First-principles data

PrAg2Si2 [I4/mmm]
functional: DFT (r2SCAN)
d_NN(Si–Si): 2.33 Å
shortest Ag–Si bond length: 2.60 Å
shortest Pr–Si bond length: 3.23 Å

AlGeY2 [Amm2]
functional: DFT (r2SCAN)
shortest Al–Ge bond length: 2.58 Å
shortest Y–Ge bond length: 3.04 Å
shortest Y–Al bond length: 3.05 Å

Ba6Mn5O16 [Cmce]
functional: r²SCAN+U
shortest Mn–O bond length: 1.81 Å
shortest Ba–O bond length: 2.65 Å

TaNbSe4 [C2/m]
functional: r²SCAN+rVV10
shortest Ta–Se bond length: 2.59 Å
shortest Nb–Se bond length: 2.60 Å